Calculated properties

Cl diffusion along the Σ5 (210)[001] symmetric tilt grain boundary in fcc Ag by RPBE (remark: the same calculation in r2SCAN missed its lab check) → migration barrier of the pair of substitutional Cl and a vacancy on Ag sites (along [001]) 0.38 eV, migration barrier of the pair of substitutional Cl and a vacancy on Ag sites (along [1-20]) 0.48 eV, migration barrier of the Cl interstitial or interstitialcy (along [001]) 0.22 eV